{"compound": "Hf2ZrGeO8", "space_group": "Cmmm", "method": "PBEsol", "formation energy per atom [eV/atom]": -3.05}
{"compound": "ordered WS₁.₅Te₀.₅", "space_group": "Imm2", "method": "PET-MAD-S 1.6 (machine-learned potential)", "remark": "doubtful: it includes the strain energy of another functional's geometry", "formation energy per atom [eV/atom]": -0.69}
{"compound": "B20 OsSi", "method": "PBE", "formation energy per atom [eV/atom]": -0.33, "measured": "formation enthalpy -65.2 kJ/mol, or -0.338 eV/atom (298 K)"}
{"compound": "Ge₂HfSi₂Ta₃", "space_group": "Pm", "method": "PBEsol", "formation energy per atom [eV/atom]": -0.36}
{"compound": "CuZnO2", "space_group": "P-4m2", "method": "LDA", "formation energy per atom [eV/atom]": -1.13}
{"compound": "P₄PdZn", "space_group": "Pc", "method": "r2SCAN", "remark": "doubtful: it includes the strain energy of another functional's geometry", "formation energy per atom [eV/atom]": -0.26}
{"compound": "Be₃CaO₄", "space_group": "P6̄2c", "method": "PBE", "formation energy per atom [eV/atom]": -2.75}
{"compound": "AuCs₂I₆In", "space_group": "P4/mmm", "method": "MACE-MPA-0 (machine-learned potential)", "formation energy per atom [eV/atom]": -0.96}
{"compound": "NbW3Se8", "space_group": "Imm2", "method": "LDA", "remark": "doubtful: it includes the strain energy of another functional's geometry", "formation energy per atom [eV/atom]": -0.62}
{"compound": "ordered Sn₀.₅Ge₀.₅O₂", "space_group": "F4̄3m", "method": "PBE", "formation energy per atom [eV/atom]": -1.33}
{"compound": "FMoP", "space_group": "P6̄m2", "method": "rev-vdW-DF2", "formation energy per atom [eV/atom]": -0.65}
{"compound": "Al₂Cu₅Rh", "space_group": "R3̄m", "method": "PBE", "formation energy per atom [eV/atom]": -0.26}
{"compound": "C₃Ti₂V", "space_group": "I4/mmm", "method": "PBE", "formation energy per atom [eV/atom]": -0.76}
{"compound": "CuLi₄MnO₄", "space_group": "P2/m", "method": "r2SCAN+rVV10", "remark": "doubtful: it includes the strain energy of another functional's geometry", "formation energy per atom [eV/atom]": -1.75}
{"compound": "Na₂O₄SnZn", "space_group": "C222₁", "method": "PBE", "remark": "doubtful: it includes the strain energy of another functional's geometry", "formation energy per atom [eV/atom]": -1.55}
{"compound": "GeSiTaTi", "space_group": "Pmmm", "method": "MACE-MPA-0 (machine-learned potential)", "formation energy per atom [eV/atom]": -0.32}
{"compound": "CHfNTi", "space_group": "R3m", "method": "PBEsol", "formation energy per atom [eV/atom]": -1.48}
{"compound": "ClLi₃O", "space_group": "Pm3̄m", "method": "PBE+D3", "formation energy per atom [eV/atom]": -1.97}
{"compound": "CuHgO2", "space_group": "P3m1", "method": "MACE-MPA-0 (machine-learned potential)", "formation energy per atom [eV/atom]": -0.37}
{"compound": "SnAsGe2", "space_group": "Pmm2", "method": "LDA", "formation energy per atom [eV/atom]": 0.14}
{"compound": "GePdPtSi", "space_group": "P2₁/m", "method": "PBE", "formation energy per atom [eV/atom]": -0.56}
{"compound": "InSbS3", "space_group": "R3m", "method": "LDA", "formation energy per atom [eV/atom]": -0.54}
{"compound": "Ba2SrTi2SnO9", "space_group": "Cmmm", "method": "MACE-MPA-0 (machine-learned potential)", "formation energy per atom [eV/atom]": -2.93}
{"compound": "GeNi₆Si₂", "space_group": "P6̄2m", "method": "r2SCAN", "remark": "doubtful: it includes the strain energy of another functional's geometry", "formation energy per atom [eV/atom]": -0.42}
{"compound": "NiPdSi₂", "space_group": "P2₁/m", "method": "r2SCAN", "remark": "doubtful: it includes the strain energy of another functional's geometry", "formation energy per atom [eV/atom]": -0.47}
{"compound": "Al₄Cu₃NiTi₄", "space_group": "Pm", "method": "PBE", "formation energy per atom [eV/atom]": -0.34}
{"compound": "AsSc", "space_group": "P6₃/mmc", "system": "wurtzite-type initial configuration", "method": "PBEsol", "formation energy per atom [eV/atom]": -1.15, "measured": "AsSc (NaCl type, Fm-3m): formation enthalpy -272.7 kJ/mol (298 K)"}
{"compound": "CoNiSi₂", "space_group": "Pmn2₁", "method": "r2SCAN", "remark": "doubtful: it includes the strain energy of another functional's geometry", "formation energy per atom [eV/atom]": -0.46}
{"compound": "AlBa₂O₆Ta", "space_group": "Fm3̄m", "method": "r2SCAN", "formation energy per atom [eV/atom]": -3.30}
{"compound": "GaIn₂O₆Sc", "space_group": "R3", "method": "PBE", "remark": "doubtful: it includes the strain energy of another functional's geometry", "formation energy per atom [eV/atom]": -2.15}
{"compound": "CsNaSe", "space_group": "P4/nmm", "method": "r2SCAN+rVV10", "formation energy per atom [eV/atom]": -0.99}
{"compound": "AlGa₅N₆", "space_group": "P31m", "method": "r2SCAN", "remark": "doubtful: it includes the strain energy of another functional's geometry", "formation energy per atom [eV/atom]": -0.84}